DFT results

According to HSE06, InGaPAs in Pmm2, No. 25 (-1.2% [001] uniaxial strain) has a theoretical smallest direct gap of 1.169 eV.
According to HSE06, Ge<sub>2</sub>Si in I4/mcm, No. 140 has a density of states within about 0.2 eV of the Fermi level of 0.365 states/eV per atom.
According to PBEsol, InAl<sub>3</sub>P<sub>2</sub>SbAs in Amm2, No. 38 (pressurized to 4.5 GPa) has a lowest optical phonon at the zone centre (negative if imaginary) of -27.62 cm⁻¹.
According to r2SCAN, In<sub>5</sub>AlP<sub>3</sub>As<sub>3</sub> in P3m1, No. 156 has a formation energy of -0.41 eV per atom.
At the MACE-MPA-0 (machine-learned potential) level, WCuNi<sub>2</sub> in I-4m2, No. 119 shows a formation energy of 0.11 eV per atom.
At the r2SCAN level, SrIn2P2 in R-3m (remark: without LO-TO splitting) shows a highest zone-center phonon frequency of 279 cm⁻¹.
At the PET-MAD-S 1.6 (machine-learned potential) level, V<sub>4</sub>WRu in Cmmm, No. 65 shows a formation energy of -0.23 eV per atom.
At the HSE06 level, ScHfAg in P2<sub>1</sub>/m, No. 11 shows a density of states within about 0.4 eV of the Fermi level of 0.622 states/eV per atom.
According to TM, Sc3Hf2AlRh6 in Immm has a volume of 16.2 Å³ per atom.
According to PET-OMat-S (machine-learned potential), cubic perovskite BaMoO3 in Pm-3m (+0.5% uniaxial strain along [001]) has a volume of 14.2 Å³ per atom.
At the PBEsol+D3(BJ) level, C<sub>6</sub>N<sub>4</sub> in P2<sub>1</sub>/c, No. 14 (pressurized to 0.5 GPa) shows a theoretical band gap of 2.06 eV.
According to r2SCAN, BeCd3S4 in I-42m has a volume of 22.1 Å³ per atom.
At the PBEsol level, MgY2In in Fm-3m (remark: without LO-TO splitting) shows a highest zone-center phonon frequency of 223 cm⁻¹.
According to r2SCAN, TiAgAl<sub>2</sub> in P4/mmm, No. 123 has a formation energy of -0.27 eV per atom.
According to PBEsol, osbornite (TiN) ((111) in-plane biaxial strain of +1.2%) has a resistivity times mean free path, ρλ (in the basal plane) of 6.092 10⁻¹⁶ Ω m², a resistivity times mean free path, ρλ (along c) of 5.861 10⁻¹⁶ Ω m², an energy relative to the unstrained cell of 4.738 meV/atom and a mean in-plane stress, positive in tension of 6.815 GPa.
According to PBEsol, Ca<sub>2</sub>MgNBi in P4/mmm, No. 123 has a formation energy of -0.95 eV per atom.
At the PBEsol level, TaCu<sub>2</sub>Al in P4/mmm, No. 123 shows a lowest optical phonon at the zone centre (negative if imaginary) of 131.2 cm⁻¹, a resistivity from phonons at 300 K (in the basal plane) of 35.79 μΩ cm, a resistivity from phonons at 300 K (along c) of 22.69 μΩ cm, an electron-phonon coupling constant λ of 0.453 and an electrons' mean free path at 300 K of 4.132 nm.
According to DD-r2SCANH, Na<sub>2</sub>ScO<sub>6</sub>Br in R-3, No. 148 (keeping the Na<sub>2</sub>ScO<sub>6</sub>I lattice) has a theoretical smallest direct gap of 3.501 eV.
According to r2SCAN, Y<sub>3</sub>NiIn<sub>2</sub>Al<sub>3</sub> in P-62m, No. 189 has a volume of 21.4 Å³ per atom.
According to PBEsol, K<sub>3</sub>Ag<sub>3</sub>AsP in R3m, No. 160 (remark: doubtful) has a static dielectric constant of 13.8.
At the MACE-MPA-0 (machine-learned potential) level, pyrochlore Lu2V2O7 in Fd-3m (remark: without LO-TO splitting) shows a highest zone-center phonon frequency of 644 cm⁻¹.
According to HSE06+D3(BJ), Cu<sub>2</sub>TeI<sub>5</sub>Br in P1, No. 1 has a formation energy of -0.48 eV per atom.
According to HSE06, NbZr<sub>2</sub> in P6/mmm, No. 191 (keeping the HfZr<sub>2</sub> lattice) has a lowest optical phonon at the zone centre (negative if imaginary) of 30.13 cm⁻¹.
According to SOGGA, Mg<sub>3</sub>ScGaO<sub>6</sub> in R3m, No. 160 has a hole mass (harmonic mean over directions) of 1.206 m_e.